Calculated properties

## gaseous IrF2Cl2, name: dichlorodifluoroiridium
B2GP-PLYP-D3(BJ)//ωB97X-D3(BJ) results
remark: not checked against measurements
vertical ionization energy: 11.55 eV
electron affinity at the fixed neutral geometry: 4.27 eV
EA_ad: 4.45 eV
VDE (anion): 4.64 eV

## gaseous Ir(iPr-amd), name: (N,N'-diisopropylacetamidinato)iridium
ωB97M-V//ωB97X-D3(BJ) results
remark: not checked against measurements
vertical ionization energy: 5.92 eV
IP_ad: 5.83 eV
electron affinity at the fixed neutral geometry: 0.18 eV

## gaseous AsH2, name: arsenic dihydride
B2GP-PLYP-D3(BJ)//ωB97X-D3(BJ) results
remark: not checked against measurements
vertical ionization energy: 9.34 eV
electron affinity at the fixed neutral geometry: 1.11 eV
EA_ad: 1.13 eV
VDE (anion): 1.11 eV

## gaseous Mn(CO), name: carbonylmanganese
CCSD(T)//ωB97X-D3(BJ) results
remark: not checked against measurements
vertical ionization energy: 7.38 eV
EA_ad: 0.13 eV

## gaseous SiH2(NH2)2, name: diaminosilane
CCSD(T)//ωB97X-D3(BJ) results
remark: not checked against measurements
vertical ionization energy: 9.81 eV
IP_ad: 9.12 eV

## gaseous Rh(NMe2), name: (dimethylamido)rhodium
r²SCAN-D4//ωB97X-D3(BJ) results
remark: not checked against measurements
vertical ionization energy: 6.73 eV
electron affinity at the fixed neutral geometry: 0.75 eV
EA_ad: 0.77 eV
VDE (anion): 0.85 eV

## gaseous CrO2Cl(NH2), name: amidochlorodioxochromium
PBE0-D3(BJ)//ωB97X-D3(BJ) results
remark: not checked against measurements; the double hybrid and the other functionals disagree
vertical ionization energy: 10.62 eV
IP_ad: 10.26 eV
electron affinity at the fixed neutral geometry: 2.26 eV
EA_ad: 2.97 eV
VDE (anion): 3.91 eV

## gaseous LaO, name: lanthanum monoxide
r²SCAN-D4//ωB97X-D3(BJ) results
remark: not checked against measurements
vertical ionization energy: 5.35 eV
IP_ad: 5.22 eV
electron affinity at the fixed neutral geometry: 0.83 eV

## gaseous ReO, name: rhenium monoxide
ωB97M-V//ωB97X-D3(BJ) results
remark: a ground state's spin is unsure; lacks the spin-orbit correction
vertical ionization energy: 8.53 eV

## gaseous GeMe3(NEtMe), name: (ethylmethylamino)trimethylgermane
PBE0-D3(BJ)//ωB97X-D3(BJ) results
remark: not checked against measurements
vertical ionization energy: 7.46 eV
IP_ad: 6.96 eV

## gaseous Nb(SiH3)F4, name: tetrafluoro(silyl)niobium
PBE0-D3(BJ)//ωB97X-D3(BJ) results
remark: not checked against measurements
vertical ionization energy: 10.22 eV
adiabatic ionisation energy to the rearranged cation: 7.96 eV
electron affinity at the fixed neutral geometry: 1.25 eV
EA_ad: 2.06 eV
VDE (anion): 2.71 eV

## gaseous In(NCO), name: (isocyanato)indium
ωB97M-V//ωB97X-D3(BJ) results
remark: not checked against measurements
vertical ionization energy: 9.66 eV
IP_ad: 9.31 eV
electron affinity at the fixed neutral geometry: 0.48 eV
EA_ad: 0.61 eV
VDE (anion): 0.70 eV

## gaseous CHFI, name: fluoroiodomethyl radical
PBE0-D3(BJ)//ωB97X-D3(BJ) results
remark: not checked against measurements
vertical ionization energy: 8.73 eV
electron affinity at the fixed neutral geometry: 0.31 eV
EA_ad: 1.39 eV
VDE (anion): 2.51 eV

## gaseous MoO(OMe), name: methoxooxomolybdenum
B2GP-PLYP-D3(BJ)//ωB97X-D3(BJ) results
remark: not checked against measurements
vertical ionization energy: 7.66 eV
IP_ad: 7.56 eV
electron affinity at the fixed neutral geometry: 0.84 eV
EA_ad: 0.94 eV
VDE (anion): 0.94 eV

## gaseous BeO, name: beryllium monoxide
PBE0-D3(BJ)//ωB97X-D3(BJ) results
remark: not checked against measurements
vertical ionization energy: 9.92 eV
IP_ad: 9.71 eV
electron affinity at the fixed neutral geometry: 2.24 eV
EA_ad: 2.28 eV
VDE (anion): 2.32 eV

## gaseous PtCl(CO)2, name: dicarbonylchloroplatinum
B2GP-PLYP-D3(BJ)//ωB97X-D3(BJ) results
remark: not checked against measurements
vertical ionization energy: 8.74 eV
IP_ad: 8.44 eV
electron affinity at the fixed neutral geometry: 2.47 eV
EA_ad: 3.29 eV
VDE (anion): 4.11 eV

## gaseous SiHMe2, name: hydridodimethylsilicon
ωB97M-V//ωB97X-D3(BJ) results
remark: not checked against measurements
vertical ionization energy: 7.53 eV
IP_ad: 6.56 eV
electron affinity at the fixed neutral geometry: 0.39 eV
VDE (anion): 1.50 eV

## gaseous FeI2, name: iron diiodide
B2GP-PLYP-D3(BJ)//ωB97X-D3(BJ) results
remark: not checked against measurements
vertical ionization energy: 9.19 eV
EA_ad: 2.46 eV

## gaseous Rh(CNMe), name: (methyl isocyanide)rhodium
r²SCAN-D4//ωB97X-D3(BJ) results
remark: not checked against measurements
vertical ionization energy: 6.65 eV
IP_ad: 6.67 eV
electron affinity at the fixed neutral geometry: 0.45 eV
EA_ad: 1.02 eV
VDE (anion): 1.23 eV

## gaseous Ti(OiPr), name: isopropoxotitanium
CCSD(T)//ωB97X-D3(BJ) results
remark: not checked against measurements; a ground state's spin is unsure
vertical ionization energy: 6.17 eV
IP_ad: 5.86 eV
electron affinity at the fixed neutral geometry: 0.85 eV
EA_ad: 0.91 eV

## gaseous c-C3F6O, name: hexafluoropropylene oxide
r²SCAN-D4//ωB97X-D3(BJ) results
remark: this method's mean absolute error is over its lab check's limit
vertical ionization energy: 12.10 eV

## gaseous Al(OAc)2, name: bis(acetato)aluminium
PBE0-D3(BJ)//ωB97X-D3(BJ) results
remark: not checked against measurements
vertical ionization energy: 7.12 eV
IP_ad: 5.49 eV
electron affinity at the fixed neutral geometry: 0.27 eV
EA (adiabatic, to the rearranged anion): 1.06 eV
VDE of the rearranged anion: 2.82 eV

## gaseous SnMe3(tBu), name: (tert-butyl)trimethyltin
ωB97M-V//ωB97X-D3(BJ) results
remark: not checked against measurements
vertical ionization energy: 8.51 eV
IP_ad: 7.58 eV

## gaseous YBr2, name: yttrium dibromide
PBE0-D3(BJ)//ωB97X-D3(BJ) results
remark: not checked against measurements
vertical ionization energy: 6.64 eV
IP_ad: 6.52 eV
electron affinity at the fixed neutral geometry: 1.35 eV
EA_ad: 1.47 eV
VDE (anion): 1.57 eV